According to PET-OMat-S (machine-learned potential), Sn (space group P43212) has an energy relative to the diamond structure of 52.37 meV/atom.